Computed values

DFT (r2SCAN) run on SrZn3O4 (space group P21) finished: formation energy = -2.0 eV per atom